DFT results

2H-molybdenum(IV) sulfide, N_S-P_S pair, 2H polytype, at the measured lattice, charge 0; DFT (r2SCAN) (remark: such values missed their lab check, which had only other elements); Mo 3d core-electron binding energy shift ΔCEBE referenced to defect-free bulk (initial-state model, mean of 3 atoms at a distance of 1.9 Å from the defect centre) -0.11 eV; S 2p core-electron binding energy shift ΔCEBE referenced to defect-free bulk (initial-state model, mean of 6 atoms at a distance of 3.4 Å from the defect centre) -0.04 eV; S 2p core-electron binding energy shift ΔCEBE referenced to defect-free bulk (initial-state model, mean of 5 atoms at a distance of 3.7 Å from the defect centre) 0.01 eV; Mo 3d core-electron binding energy shift ΔCEBE referenced to defect-free bulk (initial-state model, mean of 5 atoms at a distance of 4.9 Å from the defect centre) -0.08 eV